Simulation summary

We ran PBEsol on CaMgIn in P4/nmm (at 3 GPa) (remark: without LO-TO splitting) and found that its highest Γ-point phonon frequency is 263 cm^-1. We ran LDA on indium in Cmcm (remark: without LO-TO splitting) and found that its highest Γ-point phonon frequency is 126 cm^-1. We ran r²SCAN on NaScAg₂Cl₆ in R3 (+1.5% biaxial strain in the (0001) plane, other dimensions held) (remark: without LO-TO splitting) and found that its highest Γ-point phonon frequency is 276 cm^-1. We ran r2SCAN+rVV10 on HfTiSSe₃ in P3m1 (at 1.5 GPa) (remark: without LO-TO splitting) and found that its highest Γ-point phonon frequency is 329 cm^-1. When LuPd4In in F-43m is calculated with r²SCAN (remark: without LO-TO splitting), the highest Γ-point phonon frequency is 297 cm^-1. When MgCuAl in Imma (at 5 GPa) is calculated with PBEsol (remark: without LO-TO splitting), the highest Γ-point phonon frequency is 475 cm^-1. When VWMoSi6 in Fmm2 is calculated with PET-MAD-S 1.6 (machine-learned potential) (remark: without LO-TO splitting), the highest Γ-point phonon frequency is 454 cm^-1. When Sr2Au3Pb in R-3m is calculated with PBEsol (remark: without LO-TO splitting), the highest Γ-point phonon frequency is 146 cm^-1. When In2Se5S in P1 (+2% uniaxial strain along [001], other dimensions held) is calculated with HSE06+D3(BJ) (remark: without LO-TO splitting), the highest Γ-point phonon frequency is 308 cm^-1. We ran PET-OMat-S (machine-learned potential) on indium bismuthide in P4/nmm (remark: without LO-TO splitting) and found that its highest Γ-point phonon frequency is 129 cm^-1. When Y₃Ru₂Au in P4/mmm (+3% uniaxial strain along [100]) is calculated with PET-OMAD-S (machine-learned potential) (remark: without LO-TO splitting), the highest Γ-point phonon frequency is 214 cm^-1. We ran HSE06 on BaAu2InSn in I-4m2 (remark: without LO-TO splitting) and found that its highest Γ-point phonon frequency is 134 cm^-1.